Simulation summary

B1 TiC (element: Ti) was studied in r²SCAN, harmonic, where its RMS displacement of Ti along one axis at 298 K (r2SCAN) equals 0.049 Å.